DFT results

Within r2SCAN, Si substituting for Ga at the As-terminated ErAs(001)/GaAs(001) interface (at a coverage of 1.56 × 10¹⁴ atoms cm⁻²) (remark: a nearly equal site gives another shift; the Fermi level reaches a band edge; a lone dopant may differ; an idealized interface; this method failed its lab check on Si and Ge) is found to have a change in n-type Schottky barrier height (doped − undoped) of -0.51 eV.
Within dielectric-dependent PBE0, amorphous Y0.8Pr0.2O1.5 on Si (remark: a learned potential made the glass; this method failed its lab check; 4f levels left out) is found to have a calculated insulator band gap of 5.431 eV.
a CdI₂/MoSSe van der Waals heterostructure was studied in r2SCAN+rVV10, where its E_b equals 12.75 meV/Å², its interfacial distance equals 3.70 Å and its interface dipole barrier equals -0.069 eV.
Within r2SCAN+rVV10, TiW(110) [Fd3̄m] [bcc (110)]/CdTe(110) [F4̄3m] is found to have a smallest cross-interface atomic separation of 2.75 Å and a potential step due to the interface dipole of 0.71 eV.
Within r2SCAN+rVV10 with HSE06 band edges, P63/mmc BN(0001) on F-43m AlP(110) is found to have a valence-band offset (film minus the substrate) of -0.84 eV and a conduction-band offset (film minus the substrate) of 2.41 eV.
BaNbO₃(110) [Pm3̄m]/Y₄C₅(010) [Pbam] was studied in r2SCAN+rVV10, where its ideal work of separation equals 1.68 J m⁻², its smallest cross-interface atomic separation equals 1.96 Å and its V_CPD equals 0.31 eV.
the molybdenum disilicide-structured MoSi₂(101)–Be(0001) interface was studied in r2SCAN+rVV10, where its ideal work of separation equals 2.90 J m⁻², its work of adhesion (lesser of the work of separation and twice the metal surface energy) equals 2.90 J m⁻², its equilibrium contact angle equals 63 degrees and its film–substrate separation equals 1.74 Å.
Within r2SCAN+rVV10 with HSE06 band edges, HfB₁₂(110) [Fm3̄m] on BaZrO₃(110) [Pm3̄m] (remark: this method failed a lab check: a barrier's change between two metals on one substrate) is found to have an electron injection barrier of 1.40 eV and a hole injection barrier of 3.28 eV.
LuIr₂(111) [Fd3̄m]/CdTe(110) [F4̄3m] was studied in r2SCAN+rVV10 (remark: this method failed a lab check: work of separation), where its ideal work of separation equals 1.88 J m⁻².
Within r2SCAN+rVV10 with HSE06 band edges, the Ag(110)/monolayer WSSe (S side down) junction (remark: this method failed a lab check: a barrier's change between two contacts, against spectra) is found to have an electron injection barrier of 0.296 eV and a hole injection barrier of 1.634 eV.
Within r2SCAN+rVV10, the FeSi-structured CoSi(001)–Rh(001) interface is found to have a film–substrate separation of 1.66 Å.
Within r2SCAN, F interstitial at the NiGe(010)/Ge(001) interface (at a coverage of 0.78 × 10¹⁴ atoms cm⁻²) (remark: another sort of site lies lower; an idealized interface; this method failed its lab check) is found to have a dopant segregation energy (interface minus Ge bulk) of -0.70 eV and an energy of segregation to the interface from within NiGe of -2.22 eV.
Within r2SCAN+rVV10, PtGe(001) [Pnma]/BiOF(001) [P4/nmm] is found to have a smallest cross-interface atomic separation of 2.01 Å and a potential step due to the interface dipole of 1.16 eV.
YIn3 on Si(110) was studied in r2SCAN with HSE06 band edges (remark: this method failed its lab check), where its electron injection barrier equals 0.52 eV and its hole injection barrier equals 0.60 eV.
Within r2SCAN, NbB/c-BN(110) is found to have an interfacial energy γ of 4.11 J m⁻².
Within HSE06, interfacial As-site Bi in the Al₀.₂₅Ga₀.₇₅As/GaAs(001) heterostructure (at a coverage of 1.56 × 10¹⁴ atoms cm⁻²) is found to have an energy of segregation to the interface from within GaAs of 0.00 eV, an energy of segregation to the interface from within Al₀.₂₅Ga₀.₇₅As of -0.08 eV, an impurity transfer energy from bulk GaAs to bulk Al₀.₂₅Ga₀.₇₅As of 0.08 eV and a shift of the VBO and CBO (Al₀.₂₅Ga₀.₇₅As − GaAs) of 0.00 eV.